We ran rev-vdW-DF2 on an ordered monolayer of the carboxylic acid C11H5F17O2 (R-COOH → RCOO* + ½ H2, R = 1H,1H,2H,2H-perfluorodecyl) on bare W(110) surface (remark: not checked against measurements; a small difference, which magnifies errors) and found that its reaction energy per added molecule (on going from 2.36 to 2.83 per nm², negative if favourable) is -2.6 eV. We ran PBE0-D3(BJ) on the gas-phase reaction [InH2(OH)]2 → 2 InH2(OH) (remark: not checked against measurements) and found that its dissociation enthalpy at 298 K is 193.6 kJ/mol and its reaction entropy at 298 K and 1 bar is 180 J/(mol K). We ran DFT (r2SCAN) on RuAl (Pm-3m, no. 221) (relaxed (110)[001] shear, constant hydrostatic P = 4 GPa, stress and strain measured from the pressurized state) (remark: run without spin, though a magnetic state lies lower at the highest stress; past the first instability in r2SCAN) and found that its strain normal to the plane (at 21% shear strain) is 4.9 %, its strain normal to the plane (at 24.5% shear strain) is 6.1 %, its strain normal to the plane (at 28% shear strain) is 7.3 % and its strain normal to the plane (at 31.5% shear strain) is 8.4 %. When the reaction O-H* + MoF6 → O-MoF5* + HF on amorphous Si2N2O with 1.7 NH2, 3.4 OH and 3.4 NH per nm² (1.18 nm² cell) is calculated with optB88-vdW//r²SCAN+rVV10 (remark: r2SCAN+rVV10 missed its lab check on barriers; its edge-sharing tetrahedra may be unusually reactive; one patch of a glass that a learned potential made; the slab has a lower form), the transition-state energy (relative to the separated reactants) is -0.41 eV. We ran CCSD(T)//ωB97X-D3(BJ) on the gas-phase dissociative electron attachment e⁻ + GeH2Me → GeH2⁻ + CH3 (remark: not checked against measurements) and found that its thermochemical threshold energy at 0 K is 1.08 eV. We ran B2GP-PLYP-D3(BJ)//ωB97X-D3(BJ) on the gas-phase dissociation GeH2Ph → GeHPh + H (remark: not checked against measurements) and found that its bond dissociation energy at 0 K is 2.21 eV. We ran rev-vdW-DF2//r²SCAN+rVV10 on the reaction Al* + 3 F* + 2 Al(CH3)3(g) → Al vacancy + 3 AlF(CH3)2(g) at a top Al atom (originally bonded to 3 F and 3 O) on fluorinated α-Al2O3(0001), with 10.2 F per nm² (in a rebuilt form of the surface, 1.37 nm² cell) (remark: r2SCAN+rVV10 missed its lab check on which materials etch; the starting site has a lower form; the surface has many rebuilt forms, and lower ones may exist) and found that its overall reaction energy per atom removed is 3.45 eV. When the electron-attachment-induced cleavage of vapor-phase SbClBr2 into neutral SbBr2 and the atomic chlorine anion is calculated with r²SCAN-D4//ωB97X-D3(BJ) (remark: not checked against measurements), the thermochemical threshold energy at 0 K is -0.26 eV. When a Ta substitutional on C in 4H-SiC (4H, C(k) site, q = +1, off-center Ta, no phonon-carrier scattering, n_def = 1×10²⁰ cm⁻³) is calculated with PBEsol (partly with r²SCAN force constants) + T-matrix and Boltzmann transport (remark: the same calculation in r2SCAN missed its lab check on dopants that give free carriers; from a small supercell, whose images affect the defect strongly), the mean phonon-defect scattering rate from the mass change alone (2 THz) is 5.0 ns⁻¹, the mean phonon-defect scattering rate from the mass change alone (3 THz) is 69 ns⁻¹, the mean phonon-defect scattering rate from the mass change alone (4 THz) is 760 ns⁻¹, the mean phonon-defect scattering rate from the mass change alone (6 THz) is 120 ns⁻¹, the mean phonon-defect scattering rate from the mass change alone (8 THz) is 60 ns⁻¹ and the mean phonon-defect scattering rate from the mass change alone (12 THz) is 86 ns⁻¹. We ran r²SCAN with semicore states on a Zn atom (bonded to 4 O at 1.88 to 2.09 Å) in amorphous phase of In-Ga-Zn-O with 3:1:1 cation stoichiometry (pristine, quenched model 1) (remark: such values missed their lab check; a learned potential made the glass) and found that its quadrupole coupling C_Q of ⁶⁷Zn is 20.9 MHz. When Si–N bond cleavage by F⁻ in the silicon nitride cluster model Si(OH)3-NH2 in aqueous solution (2 additional explicit H₂O, etchant at 1 mol L⁻¹, associative reaction path) is calculated with PBE0-D3(BJ)/SMD//B3LYP-D4 (remark: this method missed its lab check; ωB97M-V's Si-N barriers are far below those from measured etch rates), the Gibbs energy barrier at 25 °C (largest rise from the reactants or any minimum reached first) is 38.4 kJ/mol and the log10 of the Eyring rate per bond in s⁻¹ (25 °C, 1 mol/L of etchant) is 6.1. We ran r²SCAN+rVV10 on the reaction C4H11N* → C4H8 + H2N* + H* at a full inhibitor layer of butylamine (bound by BuNH2 → C4H11N*; 1.7 per nm²) on a-Si3N4 with an areal density of 4.3 per nm² for NH2 and 4.3 per nm² for NH (A = 1.16 nm² per cell) (remark: this method missed its lab check on layers' densities and losses; its edge-sharing tetrahedra may be unusually reactive; one patch of a glass that a learned potential made; other bonds change too; the slab has a lower form) and found that its largest barrier from a minimum on the path itself is 1.60 eV and its desorption energy of the gaseous product is 0.48 eV.